Computed values

Crystal, Space group, System, Theory, Remark, Result
Ir, Fm-3m, "niobium atoms randomly occupying iridium lattice sites, 5.8 per 100 lattice sites", DFT (PBEsol), -, typical Nb–Nb NN distance 3.50 Å; typical separation of Nb from its nearest Ir neighbour 2.68 Å; typical Ir–Ir NN distance 2.69 Å
hydroxyl-terminated α-Al2O3(0001) at a bridging OH coverage of 15.3 nm⁻², -, "C atom (in a molecule with no bond to the surface; bonded to H and 2 C; one of 3 alike) of intact adsorbed Ir(acac)3, coverage 0.73 per nm²", r2SCAN ΔSCF on r2SCAN+rVV10 geometries, "its lab check passed, but had no case like this", binding energy E_b of the carbon 1s level with respect to the vacuum level of the surface without adsorbates (calibrated to one measured line) 288.73 eV
amorphous indium gallium zinc oxide with an atomic ratio of In:Ga:Zn = 2:3:1, -, "O atom (bonded to 2 In and 2 Ga; 2.79 Å from the defect) at interstitial H (charge +1; as a hydroxyl; nearest metals Ga at 2.5 Å, Zn at 2.6 Å, Zn at 2.8 Å, In at 2.9 Å and In at 2.9 Å)", HSE06 on r2SCAN geometries, "such values missed their lab check; a learned potential made the glass; the sign means little, as η is near 1", NQCC C_Q for ¹⁷O -2.87 MHz
α-quartz SiO2(10-10) with 7.6 vicinal silanols per nm², -, "ordered monolayer of the aminosilane C14H16F17NSi (O-H* + R-SiMe2(NMe2) → O-SiMe2R* + HNMe2, R = 1H,1H,2H,2H-perfluorodecyl), 2.55 molecules per nm², 2 per cell", rev-vdW-DF2, this kind of calculation missed its lab check; such tilts were far too large, "average cant angle of the tails, measured from the surface normal 44 deg"
aqueous cleavage of the Si-O bond of Si(OH)3-OC(O)CH3 (a cluster model of deposited SiO2) by F⁻, -, "3 further explicit waters, etchant at 1 mol/L, associative path", PBE0-D3(BJ)/SMD//B3LYP-D4, this method missed its lab check, ΔG‡ at 25 °C (maximum rise in G from the reactants or any prior minimum) 32.2 kJ/mol; log10 of the pseudo-first-order Eyring rate constant per bond in s⁻¹ at 25 °C and 1 mol/L etchant 7.2
amorphous In-Ga oxide (In:Ga = 1:5), -, metal with the most spin at an O vacancy (charge +1), HSE06 on r2SCAN geometries, not checked against measurements; a learned potential made the glass; this method's Ga and In couplings were 30 to 70% too small in two measured radicals; the isotropic part lacks core polarization; such forms are almost never the stable ones; some sites may ionize in a larger cell, "isotropic ¹¹⁵In hfcc, mean across 5 sites where it is In 3934 MHz; isotropic part of the ¹¹⁵In hyperfine tensor (lowest across 5 sites where the atom concerned is In) 2086 MHz; highest ¹¹⁵In Fermi contact hyperfine coupling over 5 sites where the metal in question is In 6966 MHz; scatter (1σ) of the isotropic ¹¹⁵In hyperfine coupling over 5 sites where that is In 1848 MHz"
Ru, Fm-3m, "under a constant hydrostatic pressure of 4 GPa, in tension along [111], other stresses relaxed, stress and strain counted from the hydrostatic state", r2SCAN meta-GGA, -, length of the most stretched Ru–Ru bond at 0% tensile strain 2.666 Å; length of the most stretched Ru–Ru bond at 1% tensile strain 2.682 Å; length of the most stretched Ru–Ru bond at 2.5% tensile strain 2.706 Å
reaction MoCp(NO)* → Mo(NO)* + (Cp)* on Mo(111), -, -, RPBE//rev-vdW-DF2, this method puts whole depositions too far uphill, "reaction energy E_rxn, non-interacting separate adsorbates -0.18 eV"
ZnInGaO4, R3m, "antimony atom occupying a zinc lattice site, ordered model, charge +3, no free-carrier scattering, averaged over directions", PBEsol (partly with r2SCAN force constants) + T-matrix and Boltzmann transport, "the same calculation in r2SCAN missed its lab check on dopants that give free carriers; the defect's scattering is probably a little low; the real, disordered material conducts heat much less well", defect density threshold for 50% suppression of κ_ph at T = 300 K 5.5e+20 cm^-3
amorphous Ga-Zn-O with Ga:Zn = 1:2, -, "Ga atom (bonded to 4 O at 1.82 to 1.92 Å) (the higher in coupling of 2 such), defect-free, quenched sample 6", r2SCAN with semicore states, such values missed their lab check; a learned potential made the glass, ⁷¹Ga NMR quadrupolar coupling parameter C_Q 16.6 MHz
reaction Al(CH3)3* → Al(CH3)2* + CH3* on Al-terminated RuAl(100) precovered with 2.5 (EtCp) per nm², -, 1.61 nm² cell, harmonic transition-state theory on RPBE//rev-vdW-DF2, "the barrier may be far too high, as the path may not begin at the reactant's lowest pose; the saddle has no imaginary mode on a rigid slab; the layer rearranges into a higher form than its reference, and a lower one may exist; the search may have missed a lower arrangement of the layer; the reactant is unbound in this method, so this means little", decadic logarithm of the forward rate coefficient in s⁻¹ at 200 °C -10.1; decadic logarithm of the forward rate coefficient in s⁻¹ at 300 °C -6.6; decadic logarithm of the forward rate coefficient in s⁻¹ at 400 °C -4.1
amorphous In-Zn-O with In:Zn = 1:1, -, "O atom (bonded to 2 In and 1 Zn; 3.14 Å from the defect) at interstitial H (charge -1; as a hydroxyl; nearest metals Zn at 2.6 Å, Zn at 2.6 Å, In at 2.7 Å, In at 2.7 Å and Zn at 3.0 Å)", r2SCAN meta-GGA, "such values missed their lab check; a learned potential made the glass; it may ionize in a larger cell; metals trap two of the electrons, and in HSE06 such forms are almost never as stable as charge +1; includes a lasting rearrangement of the glass", NQCC C_Q for ¹⁷O 5.31 MHz; electric-field-gradient (EFG) asymmetry η 0.29